Calculated properties

crystal  space group  case  method  remark  result
exchange reaction SiH(CH₃)₃(g) + AlCl₃(g) → SiHCl(CH₃)₂(g) + Al(CH₃)Cl₂(g)  -  -  PW6B95-D3(BJ)//ωB97X-D3(BJ)  not checked against measurements  enthalpy of activation at 298 K (singlet pathway, from separated reactants) 96.5 kJ/mol
monoclinic As₂Se₃  P2₁/c  B substituting for Se (B_Se), Wyckoff site 4e with 2 As neighbors at an average distance of 2.41 Å, chemical potentials set to those of the pure elements  HSE06  a lower state may be missing; not checked against measurements  formation energy for EF in the middle of the band gap 1.59 eV; ground-state defect charge for EF − EV = Eg/2 -1 e; formation energy at the VBM for charge state +1 0.88 eV; formation energy at the VBM for charge state -1 2.62 eV
gaseous CH2(SiMe3)2  -  name: bis(trimethylsilyl)methane  ωB97M-V without VV10//ωB97X-D3(BJ)  -  permanent electric dipole moment 0.14 D; mean electronic polarisability at zero frequency 20.6 Å^3
rhombohedral Ni₃S₂  -  after r2SCAN structural relaxation  HSE06 + Boltzmann transport with a constant mean free path  not checked against measurements  transverse orbital magnetoresistance Δρ/ρ at Bλ = 100 T nm (averaged over three axes) 0.32 %; transverse orbital magnetoresistance Δρ/ρ at Bλ = 1000 T nm (averaged over three axes) 15 %; longitudinal Lorentz-force magnetoresistance Δρ/ρ0 (three-axis mean, B × mean free path = 100 T nm) 0.12 %; longitudinal Lorentz-force magnetoresistance Δρ/ρ0 (three-axis mean, B × mean free path = 1000 T nm) 6.5 %
amorphous InGaZnO4  -  O atom (neighbours Ga at 1.81 Å (which has 4 O), Zn at 1.97 Å (4 O), In at 2.08 Å (6 O)), defect-free, quenched sample 6, 1 eV broadening, energy scale calibrated to ZnO's measured peak  LAK with a full core hole on r2SCAN geometries  such values missed their lab check; a learned potential made the glass  rising-edge energy at 0.25 Mb in the O K-edge absorption spectrum 531.93 eV; centroid energy of the O K-edge absorption spectrum between 528 and 548 eV 538.53 eV; O K-edge XANES peak energy (peak 1 of 4) 533.9 eV; O K-edge absorption peak energy (2nd of 4 peaks) 535.4 eV; O K-edge absorption peak energy (3rd of 4 peaks) 537.8 eV; position of the 4th of 4 absorption peaks at the O K edge 545.9 eV
Cu  Fm-3m  H atom adsorption on the (111) surface, hcp-hollow H, 3-fold coordinated by terrace Cu in the middle of a terrace 12.4 Å across, non-reconstructed (557) slab with close-packed A-type edges (square microfacets), 7.6 Å of step per H atom  RPBE on rescaled PBEsol geometries  not checked against measurements  relative energy ΔE with respect to the most favorable terrace site 0.02 eV
H⁻ production by DEA to gas-phase MnH(CO)₄ with Mn(CO)₄ as the neutral fragment  -  -  ωB97M-V//ωB97X-D3(BJ)  not checked against measurements; a ground state's spin is unsure  0 K thermochemical threshold energy 2.13 eV
a parallel bilayer of CdBr2 on InSe with its upper layer shifted 1/6 of the cell's long diagonal from AbbA AbC stacking  -  sites lettered from the bottom, anions in capitals, strained to a common lattice, AbbA BcA is at 1/3  r2SCAN+rVV10  not checked against measurements  interlayer sliding energy relative to the AbbA BcA registry 45.12 meV per unit cell; interlayer separation measured between the facing planes of atoms 3.585 Å; electrostatic potential difference (vacuum above minus vacuum below) 38.6 mV
AbA BcB-stacked parallel heterobilayer of WS₂ atop MoS₂  -  stacking sequence read from the bottom, uppercase = anion, commensurately strained, vertical applied field E = D/ε_0, up is positive, frozen geometry  HSE06 on r2SCAN+rVV10 geometries  not checked against measurements  electronic contribution to the vertical polarizability per unit area over ε_0 (field derivative of the potential step) 10.10 Å
clean p(2×2)-reconstructed Ge(100) surface with asymmetric (buckled) dimers after uptake of 9.4 O atoms/nm²  -  reaction O(g) → O(surface), 1.28 nm² surface cell  HSE06//r2SCAN+rVV10  r2SCAN+rVV10 missed its lab check on metals; a rebuilt layer, which a real surface needn't reach  mean differential reaction energy over the range from zero to this coverage -5.35 eV
the gas-phase protolysis MoOCl4 + HN(CH3)2 → MoO(N(CH3)2)Cl3 + HCl  -  -  PW6B95-D3(BJ)//ωB97X-D3(BJ)  the same calculation in ωB97M-V missed its lab check on transition metals' reaction enthalpies  298 K reaction enthalpy -39.0 kJ/mol
second transition state in the aqueous cleavage of the Si-N bond of Si(NH2)F2-NHSiH3 (a cluster model of silicon nitride) by water  -  3 further explicit waters, in pure water, associative path; at this point: H transfer  ωB97M-V/SMD//B3LYP-D4  -  Wiberg bond index of the Si–N bond to the leaving group 0.76; IAO atomic charge at the Si centre 1.87 e; IAO charge on the leaving N -1.19 e
MoO(NH)(OH)Cl₂* → MoO(NH)(OH)Cl* + Cl* on the Mo/N-terminated β-Mo₂N(001) surface  -  -  r2SCAN+rVV10//rev-vdW-DF2  this method puts whole depositions too far uphill  ΔrE for separately adsorbed species -0.90 eV
the reaction W((CH3)3CN)2(CH3NCH2)(N(CH3)2)* → W((CH3)3CN)2(N(CH3)2)* + CH3NCH2* on Si-terminated tetragonal WSi2(112)  -  -  harmonic transition-state theory on RPBE//rev-vdW-DF2  the barrier may be too low, as DFT didn't follow the whole path  log10(k1/s⁻¹), forward step, T = 200 °C 9.6; log10(k1/s⁻¹), forward step, T = 300 °C 10.3; log10(k1/s⁻¹), forward step, T = 400 °C 10.7
hydroxylated α-Al₂O₃(0001) (15.3 bridging OH/nm²)  -  C atom (bonded to 3 H and C; one of 8 alike) of intact adsorbed Hf(OiPr)4, adsorbed at a surface density of 0.73 × 10¹⁴ per cm²  HSE06 ΔSCF on r2SCAN+rVV10 geometries  its lab check passed, but had no case like this  C 1s BE (vs. E_vac of the adsorbate-free surface, one-point calibration to experiment) 289.33 eV
Ti(NMe2)4 adsorbed on bare Ir(111)  -  molecular adsorption, coverage 0.98 nm⁻²  r2SCAN+rVV10  -  shortest bond from adsorbate Ti to surface Ir 2.74 Å; shortest bond from adsorbate N to surface Ir 2.15 Å; largest Δr(Ti–N) upon adsorption 0.134 Å; largest Δr(C–N) upon adsorption 0.029 Å; largest Δr(C–H) upon adsorption -0.015 Å
Rh interstitial in a-TaC  -  initially placed in the largest voids and relaxed, averaged over sites  r2SCAN  this method missed its lab check; a learned potential made the glass; the glass settled further at some sites; other atoms move most in some hops; single hops understate the barrier to diffusion  lowest single-hop migration barrier 1.82 eV; insertion energy at the transition state of the easiest hop, with respect to bulk Rh 0.84 eV
amorphous In-Ga-Zn oxide (In:Ga:Zn = 2:1:1)  -  O atom (bonded to 1 Ga and 3 Zn; 3.02 Å from the defect) at an O vacancy (charge +2; the missing O was bonded to 1 In, 2 Ga and 1 Zn; nearest metals Ga at 2.1 Å, Ga at 2.2 Å, In at 2.7 Å, Ga at 3.0 Å and Zn at 3.1 Å)  HSE06 on r2SCAN geometries  such values missed their lab check; a learned potential made the glass; includes a lasting rearrangement of the glass  ¹⁷O NMR quadrupolar coupling parameter C_Q 3.51 MHz
silicon nitride Si-N hydrolysis (aqueous, H₂PO₄⁻-assisted, cluster model Si(NHSiH₃)₂(OH)-NHSiH₃)  -  3 additional explicit water molecules, 1 M etchant, associative mechanism  ωB97M-V/SMD//B3LYP-D4  this method missed its lab check; the change with temperature is unreliable; ωB97M-V's Si-N barriers are far below those from measured etch rates  Gibbs free energy of activation ΔG‡ at 80 °C for the greatest climb from the reactants or any previously reached minimum 87.0 kJ/mol; log10 of the Eyring rate constant per bond (s⁻¹) at 80 °C and 1 M etchant 0.0; Gibbs free energy of activation ΔG‡ at 160 °C for the greatest climb from the reactants or any previously reached minimum 103.3 kJ/mol; log10 of the Eyring rate constant per bond (s⁻¹) at 160 °C and 1 M etchant 0.5
(10-10)-oriented wurtzite ZnO with 6.0 HBr/nm² adsorbed on a previously adsorbate-free surface  -  reaction HBr(g) → HBr(surface, split or whole), 1.34 nm² surface cell  r2SCAN+rVV10  not checked against measurements; a rebuilt layer, which a real surface needn't reach  mean differential reaction energy over the range from zero to this coverage -2.19 eV; interval-averaged reaction energy (coverage from 4.5/nm² to the current coverage) -1.31 eV
dissociative electron attachment to gas-phase CoOCl₂ yielding CoOCl⁻ + Cl  -  -  PBE0-D3(BJ)//ωB97X-D3(BJ)  not checked against measurements  0 K thermochemical threshold energy -0.92 eV
a shorted capacitor of polar (Pca21) Hf0.5Zr0.5O2 (001) between Ti-ended TiN(111) electrodes  -  8 cation planes thick, ordered alloy, rock-salt TiN strained to fit the film, abrupt single-domain model, polarization counted from cubic fluorite, with Ti in place of all the outermost cations at its top interface  r2SCAN+rVV10  not checked against measurements; sensitive to spin; such voltages were far off in lab checks, mostly with the wrong sign  built-in voltage Vbi (top minus bottom electron barrier, D = 0) 0.30 V
V atom occupying the Zr lattice site in an unsupported 1T-ZrS₂ monolayer  -  -  r2SCAN+rVV10  a lower bound, as the guest's own compounds aren't counted; not checked against measurements  neutral defect formation energy (Zr-rich, V from bcc V) 2.99 eV; neutral defect formation energy (S-rich, V from bcc V) -2.20 eV
substitutional Ru at the Al site 2.2 Å below the Al/Ir-terminated IrAl(110) surface  -  -  RPBE on rescaled rev-vdW-DF2 geometries  the same calculation in rev-vdW-DF2 missed its lab check on pure metals  reaction energy ΔE for host + Ru(s) → Ru-substituted host + Al(s) 3.57 eV; segregation energy relative to the equivalent site 4.4 Å below the surface (negative if this site is favored) -0.39 eV